{"compound": "LiMgBr3 (lithium magnesium bromide)", "space_group": "R-3, rhombohedral", "method": "r2SCAN+rVV10", "volume [Å^3/atom]": 24.0}
{"compound": "HfTaCo2SnBi", "space_group": "P-4m2, tetragonal", "method": "r2SCAN", "magnetic moment [μ_B/atom]": 0.00}
{"compound": "Bi2ZrO4S", "space_group": "P4/mmm, tetragonal", "method": "HSE06", "volume [Å^3/atom]": 14.8}
{"compound": "rutile-type CaBr2", "space_group": "P42/mnm, tetragonal", "method": "HSE06", "calculated energy gap [eV]": 5.69}
{"compound": "TiNbO4 (titanium niobium oxide)", "space_group": "I41md, tetragonal", "system": "double counting: following, bands: r2scan, kelvin: 600, wavelength: 633", "method": "r2SCAN+DMFT at 600 K with no U on the anions, paramagnetic, at long wavelengths", "DMFT refractive index n in the long-wavelength limit": 2.68}
{"compound": "Th3SnO8", "space_group": "P2/c", "method": "r2SCAN", "E_f [eV atom⁻¹]": -3.56}
{"compound": "Y2NF3", "space_group": "P-4m2", "method": "r2SCAN", "bulk modulus B [GPa]": 126}
{"compound": "LaAg2GaS4", "space_group": "I-42m", "method": "HSE06+D3", "magnetic moment [μ_B/atom]": 0.00}
{"compound": "Cs2Ni3HfTe6 (cesium nickel hafnium telluride)", "space_group": "R-3m, rhombohedral", "method": "r2SCAN", "E_f [eV atom⁻¹]": -0.56}
{"compound": "Sc2CoCu", "space_group": "Fm-3m", "method": "a learned potential, quasi-harmonic to first order, on a structure that the potential relaxed and DFT didn't", "average linear thermal expansion coefficient at 300 K (machine-learning potential) [×10⁻⁶ K⁻¹]": 10.8, "average linear CTE (300–1000 K, MLIP) [×10⁻⁶ K⁻¹]": 11.3, "thermodynamic Grüneisen parameter at 300 K computed with a machine-learned interatomic potential": 1.38, "(∂P/∂T)_V at 300 K from a machine-learned interatomic potential [MPa/K]": 3.34, "MLIP-predicted coefficient of thermal expansion αa at 300 K [×10⁻⁶ K⁻¹]": 10.8, "coefficient of thermal expansion in the b direction at 300 K calculated with a machine learning interatomic potential [×10⁻⁶ K⁻¹]": 10.8}
{"compound": "Ba2SrAl6Si2O16", "space_group": "C2, monoclinic", "method": "r2SCAN", "density [g/cm^3]": 3.53, "formation energy ΔEcp relative to the most competing phases [meV/atom]": 51, "E_coh [eV atom⁻¹]": 6.29}
{"compound": "La-Ni-Os-Pt compound La4NiOs6Pt", "space_group": "R-3m, rhombohedral", "method": "r2SCAN", "shear modulus [GPa]": 40.9, "modulus of elasticity [GPa]": 114}
{"compound": "Sc7O8", "space_group": "Fm-3m", "method": "PBEsol", "magnetic moment [μ_B/atom]": 0.00}
{"compound": "Mg2Zn7V6O24 (magnesium zinc vanadium oxide)", "space_group": "I-4, tetragonal", "system": "temperature: 300", "method": "Boltzmann equation in PET-MAD, on a structure that the potential relaxed and DFT didn't", "Tr(κL)/3 at 300 K (BTE, ML interatomic potential) [W m⁻¹ K⁻¹]": 1.56, "lattice thermal conductivity (LTC) along the highest-LTC direction, MLFF-based BTE, 300 K [W m⁻¹ K⁻¹]": 1.77, "lowest principal lattice thermal conductivity (LTC) at 300 K from a phonon BTE calculation with a machine learning potential (MLP) [W m⁻¹ K⁻¹]": 1.16, "κL,max/κL,min at 300 K (MLIP, BTE)": 1.53, "MLIP-BTE average κ_lat at 300 K with no isotope scattering [W m⁻¹ K⁻¹]": 1.57, "average fractional linewidth Γ/ω at T = 300 K from the phonon BTE with an ML potential [%]": 4.62}
{"compound": "Mo2O3 (molybdenum oxide)", "space_group": "R-3c, rhombohedral", "system": "temperature: 300, grain: 20", "method": "Boltzmann equation in r2SCAN+U", "remark": "without scattering by spins", "r2SCAN+U BTE lattice thermal conductivity κ_lat at 300 K, averaged over x, y and z [W m⁻¹ K⁻¹]": 29.97, "lattice thermal conductivity along the least conductive direction at 300 K (BTE, r2SCAN+U) [W m⁻¹ K⁻¹]": 24.45, "κ_lat anisotropy ratio (max/min) at 300 K from BTE calculations using r2SCAN with a Hubbard U correction": 1.68, "r2SCAN+U direction-averaged lattice thermal conductivity κL for 20 nm grains at 300 K [W m⁻¹ K⁻¹]": 7.6}
{"compound": "Li2Ge2S5", "space_group": "Pmm2", "method": "r2SCAN", "r2SCAN high-frequency relative permittivity": 4.74}